crystal  system  method  remark  isotropic ²⁹Si hyperfine coupling a [MHz]  axial ²⁹Si hyperfine coupling b (A∥ = a + 2b) [MHz]
Si  point defect Zr_i, charge +1, spin 3/2, about Td symmetry, nucleus: Si with 4 Si at 2.34 to 2.36 Å, 4.54 Å from the atom with the most spin, mean of 12 alike  r²SCAN on HSE06 geometries  the isotropic part lacks core polarization  -4.20  -0.10